Calculated properties

r2SCAN with semicore states gives a Ga atom (bonded to 4 O at 1.84 to 1.87 Å) in a-InGaZnO4 (cooling rate 3 K/ps) (defect-free, quenched sample 4) (remark: such values missed their lab check; a learned potential made the glass) a ⁷¹Ga quadrupole coupling C_Q (eQV_zz/h) of 18.4 MHz.